* Al₄InAs₄Sb (Imm2), +2.4% uniaxial strain parallel to [100]: DFT-LDA calculated E_gap 0.7 eV
* Ti₂ZrHfSi₄ (Pmmm), at 5 gigapascals: GGA-PBEsol calculated E_gap 0.0 eV